Bi$_{4}$AsTe$_{4}$I [No. 12] by PBE → minimum interatomic distance 3.032 Å
Fe$_{3}$Pt$_{2}$Pd$_{3}$Ni$_{4}$ [No. 10], Au atom occupying a Pt lattice site (AuPt), 1 in 4 by PBEsol → unit-cell parameter a 5.268 Å, unit cell dimension b 3.677 Å, c-axis length 8.311 Å, average of the 12 shortest interatomic distances from the doping site 2.654 Å, relative change in volume per atom 0.545 %
delafossite CuInO$_{2}$, Pb atom occupying an In lattice site (PbIn), 1 in 7 by r²SCAN+rVV10 → ΔE$_{sub}$ 2.51 eV
LaAlGe [No. 109], neutral Ge-site vacancy (VGe), 30-atom cell by r2SCAN → DOS within ~0.4 eV of E$_{F}$ 0.355 states/eV per atom